Calculated properties

| Crystal | System | Theory | H-As bond length of the newly formed bond in the product [angstrom] |
|---|---|---|---|
| H-terminated Si(001)-(2×1) with one monolayer of Ge on top, bare only at the reaction site | reaction AsHC(CH3)3* → AsH2* + CH2C(CH3)2(g) (β-hydride elimination; the group's β H atom goes to the As atom that bore the alkyl) at the two atoms of one dimer (Ge-AsHC(CH3)3 and Ge-H), periodic surface cell, 2.36 nm² | r2SCAN+rVV10 | 1.52 |